According to transition-state theory on r2SCAN+rVV10, the reaction [C5H7O2]* + HfCl4 → Cl* + [C5H7O2]HfCl3* at a full inhibitor layer of acetylacetone (enol) (bound by Hacac + OH* → C5H7O2* + H2O; 3.3 per nm²) on amorphous HfO2 with 6.7 OH per nm² (1.19 nm² cell, gas at 10 Pa) (remark: not checked against measurements; from a constrained structure, not a true saddle; one patch of a glass that a learned potential made; the top may be a constrained point on the way into the layer; with estimated vibrations) has a log10(r_fwd / s⁻¹) per site at 250 °C, reverse reaction neglected of 3.6.